Calculations on Li2Pt(OH)6 (lithium hexahydroxoplatinate(IV)) (No. 147) with r2SCAN+rVV10 yield a quadrupole coupling size (O) of 7.85 MHz, a highest NQR line (O) of 2.15 MHz, a field gradient Vzz (H) of 3.68 ×10²¹ V/m², a field gradient's asymmetry (H) of 0.08, a quadrupole coupling size (H) of 0.254 MHz and a highest NQR line (H) of 0.196 MHz.
Calculations on Ca2LaRh (No. 62) with DFT (r2SCAN) yield a unscreened plasma energy of free electrons of 1.72 eV, a least unscreened plasma energy over polarisations of 1.63 eV, a lowest plasmon of 11.01 eV, a plasmonic quality −ε1/ε2 at 633 nm of 0.29, a sunlight absorbed by an opaque piece of 44 % and a daylight through a 10 nm film of 35 %.
Calculations on CHCuN7 (No. 19) with r2SCAN+rVV10 yield a field gradient Vzz (Cu) of -13.1 ×10²¹ V/m², a field gradient's asymmetry (Cu) of 0.24, a quadrupole coupling size (Cu) of 69.9 MHz, a highest NQR line (Cu) of 35.3 MHz, a field gradient Vzz (C) of -2.01 ×10²¹ V/m² and a field gradient's asymmetry (C) of 0.58.
Calculations on Ba2InO6Ti (No. 225) with DFT (r2SCAN) yield a states at the Fermi level of 0.58 per eV per atom.